Relaxed structures from a DFT study of OH adsorbed on Al/Co-terminated CoAl(110) precovered with 13.2 O per nm²

They can include metastable forms and reference structures, such as a clean host or a free molecule. Learned potentials proposed many of the starting structures, and made any amorphous part.

A slab (Al32Co32HO13), relaxed in rev-vdW-DF2 with the first 32 atoms held:
78
Lattice="9.8332 0 0 -3.2777 9.2708 0 0 0 22.5" pbc="T T F"
Al 0 0 6
Co 2.458 0 6
Al 4.917 0 6
Co 7.375 0 6
Co -0.819 2.318 6
Al 1.639 2.318 6
Co 4.097 2.318 6
Al 6.555 2.318 6
Al -1.639 4.635 6
Co 0.819 4.635 6
Al 3.278 4.635 6
Co 5.736 4.635 6
Co -2.458 6.953 6
Al 0 6.953 6
Co 2.458 6.953 6
Al 4.917 6.953 6
Co 0.819 1.159 8.007
Al 3.278 1.159 8.007
Co 5.736 1.159 8.007
Al 8.194 1.159 8.007
Al 0 3.477 8.007
Co 2.458 3.477 8.007
Al 4.917 3.477 8.007
Co 7.375 3.477 8.007
Co -0.819 5.794 8.007
Al 1.639 5.794 8.007
Co 4.097 5.794 8.007
Al 6.555 5.794 8.007
Al -1.639 8.112 8.007
Co 0.819 8.112 8.007
Al 3.278 8.112 8.007
Co 5.736 8.112 8.007
Al -1.601 4.651 9.858
Al 1.618 9.258 9.88
Co 2.445 0.004 10.034
Al 9.827 0.01 9.957
Al 1.63 2.318 10.05
Co 4.116 2.338 10.041
Al 6.564 2.305 10.009
Al 3.283 4.639 10.011
Co 5.735 4.586 10.049
Al 4.912 6.928 10.005
Co -2.465 6.969 9.956
Al 0.008 6.963 9.988
Co 9.005 2.317 10.1
Co 0.818 4.656 10.148
Co 2.476 6.933 10.112
Co 4.091 9.267 10.116
Co 5.509 0.963 11.839
Co 7.376 3.848 11.77
Co -1.123 5.865 11.786
Co 5.894 8.032 11.782
Co 0.734 1.083 11.873
Co 2.486 3.505 11.878
Co 4.24 5.696 11.895
Co 0.887 8.31 11.88
Al 3.035 1.142 12.303
Al 8.035 1.216 12.442
Al 5.072 3.415 12.503
Al 1.538 5.87 12.538
Al -0.121 3.596 12.64
Al 3.402 8.044 12.624
O 7.262 6.993 12.653
O 6.585 2.328 12.766
O 0.115 6.921 13.09
O -0.382 1.957 13.185
O 3.693 2.547 13.159
O 3.063 6.446 13.24
O 4.825 8.875 13.223
O 1.985 9.01 13.193
O 1.349 4.283 13.279
O 1.951 0.269 13.425
O -1.543 4.53 13.365
O 5.42 4.895 13.456
Al -1.325 7.841 13.629
Al 6.944 5.627 13.778
O -2.106 6.804 15.004
H -1.733 6.596 15.876

A slab (Al32Co32HO13), relaxed in rev-vdW-DF2 with the first 32 atoms held:
78
Lattice="9.8332 0 0 -3.2777 9.2708 0 0 0 22.5" pbc="T T F"
Al 0 0 6
Co 2.458 0 6
Al 4.917 0 6
Co 7.375 0 6
Co -0.819 2.318 6
Al 1.639 2.318 6
Co 4.097 2.318 6
Al 6.555 2.318 6
Al -1.639 4.635 6
Co 0.819 4.635 6
Al 3.278 4.635 6
Co 5.736 4.635 6
Co -2.458 6.953 6
Al 0 6.953 6
Co 2.458 6.953 6
Al 4.917 6.953 6
Co 0.819 1.159 8.007
Al 3.278 1.159 8.007
Co 5.736 1.159 8.007
Al 8.194 1.159 8.007
Al 0 3.477 8.007
Co 2.458 3.477 8.007
Al 4.917 3.477 8.007
Co 7.375 3.477 8.007
Co -0.819 5.794 8.007
Al 1.639 5.794 8.007
Co 4.097 5.794 8.007
Al 6.555 5.794 8.007
Al -1.639 8.112 8.007
Co 0.819 8.112 8.007
Al 3.278 8.112 8.007
Co 5.736 8.112 8.007
Al 4.987 0.016 9.895
Al 8.162 4.592 9.864
Al 1.634 2.322 10.01
Co 4.094 2.327 10.006
Al 6.566 2.301 9.988
Al 3.251 4.632 10.022
Co 5.699 4.628 9.976
Al 4.929 6.947 10.022
Co -2.431 6.982 10.046
Al 0.006 6.969 10.008
Co -0.83 9.26 10.015
Al 0.013 0.008 10.074
Co -0.82 2.331 10.149
Co 0.787 4.653 10.053
Co 2.454 6.953 10.1
Co 4.135 9.261 10.106
Co -1.2 5.684 11.746
Co 5.244 1.407 11.832
Co 7.104 3.772 11.815
Co 0.71 8.577 11.776
Co 0.951 1.174 11.932
Co 2.753 3.196 11.908
Co 4.215 5.68 11.87
Co 5.78 8.023 11.927
Al 1.499 5.922 12.303
Al 8.041 1.28 12.451
Al -1.612 8.019 12.497
Al -0.158 3.554 12.556
Al 3.067 8.253 12.597
O -0.014 6.968 12.682
O 1.435 4.239 12.909
O 5.57 4.713 12.894
O 6.604 2.278 13.066
O 2.937 6.572 13.122
O -0.327 1.942 13.22
O 4.579 8.933 13.154
O 2.123 0.273 13.313
O 1.696 9.255 13.307
O -1.427 4.627 13.365
O 6.98 7.207 13.494
Al 3.586 1.19 13.568
Al 6.91 5.516 13.812
Al 5.419 3.275 14.009
O 4.091 2.422 14.666
O 6.319 4.43 15.185
H 6.791 4.178 15.993

A slab (Al32Co32HO13, net moment 0.7 μB), relaxed in rev-vdW-DF2 with the first 32 atoms held:
78
Lattice="9.8332 0 0 -3.2777 9.2708 0 0 0 22.5" pbc="T T F"
Al 0 0 6
Co 2.458 0 6
Al 4.917 0 6
Co 7.375 0 6
Co -0.819 2.318 6
Al 1.639 2.318 6
Co 4.097 2.318 6
Al 6.555 2.318 6
Al -1.639 4.635 6
Co 0.819 4.635 6
Al 3.278 4.635 6
Co 5.736 4.635 6
Co -2.458 6.953 6
Al 0 6.953 6
Co 2.458 6.953 6
Al 4.917 6.953 6
Co 0.819 1.159 8.007
Al 3.278 1.159 8.007
Co 5.736 1.159 8.007
Al 8.194 1.159 8.007
Al 0 3.477 8.007
Co 2.458 3.477 8.007
Al 4.917 3.477 8.007
Co 7.375 3.477 8.007
Co -0.819 5.794 8.007
Al 1.639 5.794 8.007
Co 4.097 5.794 8.007
Al 6.555 5.794 8.007
Al -1.639 8.112 8.007
Co 0.819 8.112 8.007
Al 3.278 8.112 8.007
Co 5.736 8.112 8.007
Al -0.005 0.011 9.928
Al -1.591 4.648 9.869
Al 1.631 9.242 9.89
Al 6.539 2.305 10.015
Al 3.282 4.64 10.013
Co 5.731 4.607 10.049
Al 4.918 6.942 10.01
Al 0.018 6.967 9.966
Co 7.361 6.968 9.962
Co 2.443 0.019 10.052
Co 7.371 -0.001 10.11
Al 1.611 2.319 10.056
Co 4.092 2.34 10.051
Co 8.986 2.312 10.108
Co 0.814 4.663 10.146
Co 2.483 6.938 10.12
Co 7.298 3.901 11.771
Co -1.137 5.965 11.803
Co 5.911 8.1 11.821
Co 0.677 1.041 11.894
Co 5.391 1.005 11.855
Co 2.448 3.523 11.879
Co 4.228 5.723 11.898
Co 0.716 8.309 11.894
Al 2.973 1.192 12.385
Al 7.955 1.267 12.418
Al 4.997 3.438 12.532
Al 1.508 5.882 12.539
Al -0.183 3.615 12.639
Al 3.295 8.082 12.563
O 7.232 7.033 12.74
O 6.507 2.352 12.774
O -0.435 1.964 13.168
O 3.622 2.6 13.23
O 3.035 6.476 13.217
O 0.095 6.917 13.16
O 4.729 8.906 13.162
O 1.892 9.018 13.188
O 1.299 4.291 13.266
O -1.577 4.543 13.386
O 1.944 0.258 13.501
O 5.395 4.918 13.466
Al -1.342 7.834 13.734
Al 6.921 5.632 13.817
O -2.119 6.773 15.084
H -1.718 6.514 15.929

A slab (Al32Co32O12, net moment 3.1 μB), relaxed in rev-vdW-DF2 with the first 32 atoms held:
76
Lattice="9.8332 0 0 -3.2777 9.2708 0 0 0 22.5" pbc="T T F"
Al 0 0 6
Co 2.458 0 6
Al 4.917 0 6
Co 7.375 0 6
Co -0.819 2.318 6
Al 1.639 2.318 6
Co 4.097 2.318 6
Al 6.555 2.318 6
Al -1.639 4.635 6
Co 0.819 4.635 6
Al 3.278 4.635 6
Co 5.736 4.635 6
Co -2.458 6.953 6
Al 0 6.953 6
Co 2.458 6.953 6
Al 4.917 6.953 6
Co 0.819 1.159 8.007
Al 3.278 1.159 8.007
Co 5.736 1.159 8.007
Al 8.194 1.159 8.007
Al 0 3.477 8.007
Co 2.458 3.477 8.007
Al 4.917 3.477 8.007
Co 7.375 3.477 8.007
Co -0.819 5.794 8.007
Al 1.639 5.794 8.007
Co 4.097 5.794 8.007
Al 6.555 5.794 8.007
Al -1.639 8.112 8.007
Co 0.819 8.112 8.007
Al 3.278 8.112 8.007
Co 5.736 8.112 8.007
Al 8.164 4.657 9.821
Al 4.905 0.007 9.864
Al 1.632 2.322 10.024
Co 4.115 2.345 10.04
Al 6.556 2.312 10
Al 3.286 4.649 10.008
Al 4.927 6.945 10.034
Al 0.004 6.957 9.989
Co -0.84 9.245 10.043
Al 6.544 9.26 10.005
Co 8.997 2.298 10.093
Co 5.727 4.616 10.075
Co 0.833 4.659 10.099
Co 2.467 6.946 10.104
Co -2.443 6.969 10.076
Co 4.105 9.263 10.097
Co 5.592 0.927 11.837
Co 7.698 3.604 11.756
Co -0.813 5.454 11.751
Co 0.987 8.312 11.839
Co 0.772 1.148 11.874
Co 2.449 3.525 11.876
Co 4.18 5.728 11.892
Co 5.832 8.054 11.891
Al 3.182 1.224 12.193
Al 5.15 3.334 12.417
Al -1.423 7.938 12.428
Al 8.142 1.197 12.512
Al 1.591 5.83 12.536
O 6.66 2.276 12.799
O 0.076 6.867 12.821
Al 3.405 8.023 12.899
O 2.03 0.278 13.128
O 3.693 2.627 13.124
Al 6.843 5.589 13.097
O 1.982 9.026 13.226
Al -0.132 3.57 13.336
O 5.302 4.864 13.289
O 7.015 7.282 13.291
O 4.809 8.907 13.338
O -0.305 1.875 13.395
O 1.41 4.293 13.409
O 3.046 6.406 13.352
O -1.578 4.587 13.547
